SnP$_{2}$O$_{6}$F$_{2}$ [P$\bar{3}$] by SevenNet-0+D3(BJ) (machine-learned potential) -> lowest q = 0 optical phonon frequency ν$_{opt}$ (minus sign if imaginary) 104.3 cm-1
Ag2PdAl3 [P3m1] by MACE-MPA-0 (machine-learned potential) -> lowest q = 0 optical phonon frequency ν$_{opt}$ (minus sign if imaginary) 35.24 cm-1
Pd$_{6}$Mg$_{2}$B [Fm$\bar{3}$m] by PBEsol -> lowest q = 0 optical phonon frequency ν$_{opt}$ (minus sign if imaginary) 61.20 cm-1
ZrAg$_{2}$Ga [Fm$\bar{3}$m] by SOGGA -> lowest q = 0 optical phonon frequency ν$_{opt}$ (minus sign if imaginary) 117.4 cm-1
InBr [Cmcm], under biaxial strain of -1.5% in the (010) plane by AM05 -> lowest q = 0 optical phonon frequency ν$_{opt}$ (minus sign if imaginary) 22.98 cm-1
Rh2Sn3Pb [Fmm2] by PET-OMat-S (machine-learned potential) -> lowest q = 0 optical phonon frequency ν$_{opt}$ (minus sign if imaginary) 66.13 cm-1
Rh$_{8}$Ag [I4/mmm] by PBEsol -> lowest q = 0 optical phonon frequency ν$_{opt}$ (minus sign if imaginary) -91.98 cm-1
Co$_{2}$Ni$_{2}$CuAl$_{5}$ [P2/m] by EAM (force field) -> lowest q = 0 optical phonon frequency ν$_{opt}$ (minus sign if imaginary) 71.22 cm-1
HgCdSTe [R3m], +2% biaxial strain in the (0001) plane, other dimensions held by SG4 -> lowest q = 0 optical phonon frequency ν$_{opt}$ (minus sign if imaginary) 23.37 cm-1
AuAgZn$_{2}$In$_{2}$ [P3m1] by PET-OMat-S (machine-learned potential) -> lowest q = 0 optical phonon frequency ν$_{opt}$ (minus sign if imaginary) 43.78 cm-1
Hf$_{8}$NiAu$_{3}$ [P4/mmm] by PET-OMat-S (machine-learned potential) -> lowest q = 0 optical phonon frequency ν$_{opt}$ (minus sign if imaginary) 29.43 cm-1
Ti8V [I4/mmm] by PET-OMat-S (machine-learned potential) -> lowest q = 0 optical phonon frequency ν$_{opt}$ (minus sign if imaginary) -81.96 cm-1
Cs3RhH6 [Fm-3m] by PET-MAD-S 1.6 (machine-learned potential) -> lowest q = 0 optical phonon frequency ν$_{opt}$ (minus sign if imaginary) 69.42 cm-1
Sr$_{2}$Ti$_{2}$Sb$_{2}$OF$_{2}$ [I4/mmm], under biaxial strain of +0.75% in the (001) plane by r2SCAN -> lowest q = 0 optical phonon frequency ν$_{opt}$ (minus sign if imaginary) 76.52 cm-1
MoPd$_{3}$ [P6$_{3}$/mmc] by PET-OMat-S (machine-learned potential) -> lowest q = 0 optical phonon frequency ν$_{opt}$ (minus sign if imaginary) 83.20 cm-1
ScAuHg [P4/mmm] by PBEsol -> lowest q = 0 optical phonon frequency ν$_{opt}$ (minus sign if imaginary) 49.75 cm-1
C$_{7}$H$_{10}$O$_{5}$ [P2$_{1}$], P = 6 GPa by r2SCAN+D3(BJ) -> lowest q = 0 optical phonon frequency ν$_{opt}$ (minus sign if imaginary) 64.65 cm-1
BaPb$_{3}$O$_{4}$ [Cmmm] by MACE-MPA-0 (machine-learned potential) -> lowest q = 0 optical phonon frequency ν$_{opt}$ (minus sign if imaginary) -238.5 cm-1
Ba$_{2}$UAg$_{2}$S$_{5}$ [C2/m] by PBEsol -> lowest q = 0 optical phonon frequency ν$_{opt}$ (minus sign if imaginary) 50.11 cm-1
BaSn$_{3}$O$_{4}$ [P$\bar{6}$2c] by PBEsol -> lowest q = 0 optical phonon frequency ν$_{opt}$ (minus sign if imaginary) 56.81 cm-1, ⟨ε$_{∞}$⟩ 6.442, polarization-averaged long-wavelength refractive index 2.538
MgSn$_{3}$C$_{4}$N$_{8}$ [R$\bar{3}$m] by BEEF-vdW -> lowest q = 0 optical phonon frequency ν$_{opt}$ (minus sign if imaginary) -126.2 cm-1
RbMgAuTe$_{2}$ [I$\bar{4}$m2] by PBEsol+D3(BJ) -> lowest q = 0 optical phonon frequency ν$_{opt}$ (minus sign if imaginary) 39.21 cm-1
Mn$_{3}$Ga [Pmm2] by PBEsol (remark: doubtful) -> lowest q = 0 optical phonon frequency ν$_{opt}$ (minus sign if imaginary) 120.9 cm-1
Zr$_{2}$Ti$_{2}$Cr$_{3}$N$_{7}$ [R3m] by PET-OMat-S (machine-learned potential) -> lowest q = 0 optical phonon frequency ν$_{opt}$ (minus sign if imaginary) 77.93 cm-1
PbGe$_{3}$S$_{2}$Te$_{2}$ [R$\bar{3}$m] by MACE-MPA-0 (machine-learned potential) -> lowest q = 0 optical phonon frequency ν$_{opt}$ (minus sign if imaginary) -68.04 cm-1
Ti$_{2}$CoAl$_{5}$ [P4/mmm] by PBEsol -> lowest q = 0 optical phonon frequency ν$_{opt}$ (minus sign if imaginary) 143.0 cm-1
SnNi$_{2}$AuIn$_{2}$ [Cmmm] by PET-OMat-S (machine-learned potential) -> lowest q = 0 optical phonon frequency ν$_{opt}$ (minus sign if imaginary) 50.82 cm-1
Hf$_{3}$ZrC$_{3}$N [Amm2] by PET-MAD-S 1.6 (machine-learned potential) -> lowest q = 0 optical phonon frequency ν$_{opt}$ (minus sign if imaginary) 106.6 cm-1
Y$_{4}$SiO$_{8}$ [C2/m] by SevenNet-l3i5 (machine-learned potential) -> lowest q = 0 optical phonon frequency ν$_{opt}$ (minus sign if imaginary) -414.3 cm-1
CoNi$_{2}$Ga [P4/mmm] by LDA -> lowest q = 0 optical phonon frequency ν$_{opt}$ (minus sign if imaginary) 166.3 cm-1
Ti2Cu2Co2ZnAl [P-4m2] by SevenNet-0 (machine-learned potential) -> lowest q = 0 optical phonon frequency ν$_{opt}$ (minus sign if imaginary) -35.47 cm-1
Cu2AuGaSe4 [I-42m] by PET-MAD-S 1.6 (machine-learned potential) -> lowest q = 0 optical phonon frequency ν$_{opt}$ (minus sign if imaginary) 47.91 cm-1